Computed values

- AlB4P4Sb [I-4]: DFT (PBEsol) elastic constant C13 82.80 GPa, elastic constant C33 242.4 GPa, elastic constant C44 124.5 GPa, Poisson's ratio (Hill average) 0.193, Vickers hardness (empirical estimate) 15.57 GPa, longitudinal speed of sound in a polycrystal 8.573 km/s
- Al2SiSe [I-42d]: DFT-LDA elastic constant C13 49.96 GPa, elastic constant C33 98.97 GPa, elastic constant C44 41.44 GPa, Poisson's ratio (Hill average) 0.288, longitudinal speed of sound in a polycrystal 6.105 km/s, transverse speed of sound in a polycrystal 3.333 km/s